Computed values

When PdRh2Zn3 (space group P4/mmm) is calculated with GAM, the density of electronic states g(E) within roughly 0.4 eV on either side of the Fermi level is 0.520 states/eV per atom.
When the As_C defect (site 1 of 3) in B4C (space group Cm) (1 in 12) is calculated with PET-OMat-S (machine-learned potential), the substitution energy is 2.34 eV.
We ran DFT-PBEsol on the Al_Ge defect (site 1 of 2) in Ge3Hf3N8 (space group C2) (1 in 6) and found that its substitution energy is -1.15 eV.
We ran DFT (r2SCAN) on RhCu2 (space group P-3m1) and found that its enthalpy of formation is 0.03 eV per atom.
We ran PBEsol+DMFT on CoPd2 (space group I4/mmm) and found that its largest screened d-shell local moment in the paramagnetic phase is 1.890 μB and its largest equal-time local magnetic moment of any d shell is 2.003 μB.
We ran DFT-PBEsol on Mg substituting for V in Na3VF6 (space group P21/c) (1 in 4) and found that its substitution energy is -2.08 eV.
We ran hybrid DFT (HSE06) on a (010)-oriented surface of CdSe3Te2Zn4 (space group Imm2) (8.4 Å film) and found that its calculated min. direct gap is 2.128 eV.
We ran DFT-PBEsol on the Va_P^{0} defect (site 3 of 6) in GaIn5P6 (space group Cm) (36-atom cell) and found that its calculated largest Eg near the Fermi energy is 0.623 eV and its calculated energy gap between occupied and unoccupied states is 0.000 eV.
We ran DFT (r2SCAN) on Sn2GeSi2 (space group C2/m) and found that its V/N is 26.0 Å^3/atom.
When the Sb_S defect (site 6 of 6) in Cd4Hg3S6Se (space group P1) (1 in 12) is calculated with DFT (LDA) (remark: doubtful: it includes the strain energy of another functional's geometry), the substitution energy is 1.94 eV.
We ran DFT (r2SCAN) on the Sc_Hf defect in GeHf2 (space group I4/mcm) (1 in 16) and found that its lattice parameter a is 6.605 Å, its c lattice constant is 5.272 Å, its ⟨dNN⟩ (dopant site, 15-fold coordination) is 3.211 Å and its relative change in volume per atom is 0.431 %.
We ran hybrid DFT (HSE06) on a (10-10)-oriented surface of CrRh5 (space group P-62m) (16.0 Å film) and found that its calculated band gap is 0.00 eV.
When the H_i^{0} defect in Cl6Ge2Mn (space group C2/m) (27-atom cell) is calculated with r2SCAN+rVV10, the calculated largest Eg near the Fermi energy is 2.103 eV and the calculated energy gap between occupied and unoccupied states is 2.103 eV.
When the Sb_Ag^{0} defect in Ag2K3RbSb2 (space group Pm) (32-atom cell) is calculated with r2SCAN+D3(BJ) (remark: doubtful), the calculated largest Eg near the Fermi energy is 0.491 eV.
When a film, in (110) orientation, of AuMgSb (about 11 Å thick (on the ordered crystal's own axes), with Zn for the outermost Mg) is calculated with hybrid DFT (HSE06), the calculated band gap is 0.00 eV.
When Y2Ag2Sn (space group P4/mbm) is calculated with DFT (r2SCAN), the enthalpy of formation is -0.48 eV per atom.
We ran HISS on the (10-11) surface of CaMg2P2O8 (space group P-3) (3.8 Å film) and found that its CBM depth below vacuum is 1.95 eV.
We ran DFT (r2SCAN) on a (10-10)-oriented surface of AsPdRh (space group P-62m) (16.7 Å film) and found that its γ_surf is 1.47 J/m^2.
When GaPd2Sc (space group P6_3/mmc) is calculated with PET-OMat-S (machine-learned potential), the lowest q = 0 optical phonon frequency ν_opt (minus sign if imaginary) is 59.98 1/cm.
We ran DFT-PBEsol on Hg substituting for Cd (site 5 of 5) in Cd8Se3Te5 (space group Cm) (1 in 16) and found that its substitution energy is 0.56 eV.
We ran DFT (r2SCAN) on Cd8Zn2SeS7Te2 (space group C2) and found that its directional harmonic mean hole mass ⟨1/mh*⟩⁻¹ is 0.612 m_e and its ΔH_mix relative to Cd4ZnS4Te (Imm2) and Cd4ZnSe4Te (Imm2) is 1.057 meV per atom.
We ran v2-sregTM on the Mn_Mg defect (site 2 of 5) in BiMg15 (space group P-6m2) (1 in 30) and found that its density of electronic states g(E) within roughly 0.4 eV on either side of the Fermi level is 0.454 states/eV per atom, its degree of spin polarisation around EF is -6.99 %, its total spin magnetic moment of the cell is 3.605 μB and its highest spin magnetic moment among all atomic sites is 3.852 μB.
We ran DFT (LDA) on a (101)-oriented surface of AgCa2 (space group I4/mcm) (12.2 Å film) and found that its E_vac − EF is 2.07 eV.
We ran r2SCAN+rVV10 on the W_Hf^{0} defect in Ga2Hf2W (space group P4/mbm) (30-atom cell) and found that its density of electronic states g(E) within roughly 0.4 eV on either side of the Fermi level is 0.453 states/eV per atom.
When GeMg2O4 (space group Fddd) is calculated with DFT (r2SCAN), the directional harmonic mean hole mass ⟨1/mh*⟩⁻¹ is 1.514 m_e.
When Cu2FeS4Sn (space group P-42m) is calculated with HSEsol, the highest spin magnetic moment among all atomic sites is 3.429 μB.
We ran hybrid DFT (HSE06) on the Al_Ga defect (site 3 of 4) in Ga6PSb5 (space group Pmm2) (1 in 24) and found that its calculated largest Eg near the Fermi energy is 0.651 eV and its calculated energy gap between occupied and unoccupied states is 0.651 eV.
We ran DD-r2SCANH on beta-Al2O5Ti (space group Cmcm) and found that its calculated largest Eg near the Fermi energy is 5.937 eV and its calculated energy gap between occupied and unoccupied states is 5.937 eV.
When Zn2SiSe4 (space group I-42d) is calculated with hybrid DFT (HSE06), the V/N is 23.5 Å^3/atom.
We ran DFT-PBEsol on a (100)-oriented surface of KNaNbO5Sm (space group P4/nmm) (8.5 Å film) and found that its mean nearest-neighbour distance is 2.075 Å, its vertical distance between the film's topmost and bottommost nuclei is 9.384 Å and its minimum distance between any two atoms is 1.795 Å.
When Pt2Ta5V (space group P-4m2) is calculated with DFT-PBEsol, the enthalpy of formation is -0.40 eV per atom.
We ran r2SCAN+rVV10 on a (010)-oriented surface of CrF4Na2 (space group P2_1/c) (9.4 Å film) and found that its calculated band gap is 1.72 eV.